{"formula": "ordered Ga0.5Al0.5Sb (101) surface", "sg": "#122", "xc": "r²SCAN", "surface energy σ [J m-2]": 0.73}
{"formula": "Hg4CdTe5", "sg": "P21", "xc": "r²SCAN+rVV10", "volume [Å^3/atom]": 37.5}
{"formula": "Sc2Se3", "sg": "Fddd", "xc": "r²SCAN+rVV10", "bulk elastic modulus [GPa]": 54}
{"formula": "Na2CuSbSe4", "sg": "I-42m", "xc": "r²SCAN+rVV10", "ΔE_f [eV per atom]": -0.55}
{"formula": "KCa6O6(O2)", "sg": "#14", "xc": "r²SCAN+U", "ΔE_f [eV per atom]": -2.79}
{"formula": "Cu2Fe2Mo3O12", "sg": "Pbcn", "xc": "r²SCAN+U", "volume [Å^3/atom]": 15.3}
{"formula": "Be2GaSi2N5", "sg": "#9", "xc": "r²SCAN", "volume [Å^3/atom]": 8.9}
{"formula": "CsC6", "sg": "#191", "xc": "r²SCAN", "ρ_calc [g/cc]": 3.57, "energy relative to the most stable decomposition products [meV atom⁻¹]": 8, "cohesive energy per atom [eV per atom]": 6.69, "density of states at the Fermi energy [per eV per atom]": 0.23}